Calculated properties

We ran LAK on r2SCAN geometries on a Ga atom (bonded to 4 O at 1.83 to 1.87 Å) in Ga-Zn-O in the amorphous phase (Ga:Zn at. ratio 1:5) (defect-free, quenched sample 4) (remark: such values missed their lab check; a learned potential made the glass) and found that its quadrupole coupling C_Q of ⁷¹Ga is -15.3 MHz.
When a Ga atom (bonded to 4 O at 1.80 to 1.94 Å) (the higher in coupling of 2 such) in In-Ga-O in the amorphous phase (In:Ga at. ratio 1:2) (defect-free, quenched sample 3) is calculated with LAK on r2SCAN geometries (remark: such values missed their lab check; a learned potential made the glass), the quadrupole coupling C_Q of ⁷¹Ga is 22.5 MHz.